Calculated properties

We ran hybrid DFT (HSE06) on HfO₆Pb₂Ti (#99) and found that its theoretical band-gap energy is 3.5 eV.